First-principles data

vdW-DF2 gives Pb substituting for Cd in Cu2CdSnTe4 [I-42m] (1 in 4) a total spin moment per cell of 0.012 μB and a maximum site-projected spin moment of 0.001 μB.
PBEsol+D3(BJ) gives a Cd dopant on a Li site in antifluorite Li2O (x_Cd = 6.25%) (remark: doubtful: the moment doesn't fit the electron count, so bands are partly filled on this k-mesh) a total spin moment per cell of 0.532 μB and a maximum site-projected spin moment of 0.062 μB.
PBEsol predicts that a Nb dopant on a Zr site in Ag2 K2 Te4 Zr1 [C222] (1/4 substitution) (remark: doubtful: the moment doesn't fit the electron count, so bands are partly filled on this k-mesh) has a total spin moment per cell of 0.500 μB and a maximum site-projected spin moment of 0.302 μB.
LDA gives a Cd dopant on a Ni site in O1-NiO2 (x_Cd = 16.7%) a total spin moment per cell of 2 μB and a maximum site-projected spin moment of 0.276 μB.
r²SCAN+rVV10 predicts that an O dopant on a N site (site 2 of 3) in Cr1 Mg3 N4 [Pmn21] (1/16 substitution) has a total spin moment per cell of 1 μB and a maximum site-projected spin moment of 0.819 μB.
r²SCANh predicts that a Zn dopant on an In site (site 2 of 3) in Ga1 In5 N6 [P2] (1/10 substitution) (remark: doubtful) has a total spin moment per cell of 0.250 μB and a maximum site-projected spin moment of 0.041 μB.
BLYP+D3 predicts that a Sb dopant on a Te site in Au1 Rb1 Te1 [P63/mmc] (1/8 substitution) (remark: doubtful) has a total spin moment per cell of 0.323 μB and a maximum site-projected spin moment of 0.064 μB.
r2SCAN predicts that Cs substituting for Ba (10-fold site) in Ba4OBr6 [P63mc] (1 in 16) has a total spin moment per cell of 1 μB and a maximum site-projected spin moment of 0.889 μB.